Computed values

| compound | space group | system | functional | result |
|---|---|---|---|---|
| GaIn3Sb4 | No. 121 | -1% strain applied along the [110] axis | PBEsol | energy relative to the unstrained structure 0.595 meV atom⁻¹; uniaxial stress (+ tensile, − compressive) -0.590 GPa |
| Mg5Zn | No. 38 | +3% biaxial strain in (100), no Poisson relaxation | PET-OMAD-S (machine-learned potential) | energy relative to the unstrained structure 9.939 meV atom⁻¹; avg. in-plane stress (+ = tension) 2.387 GPa |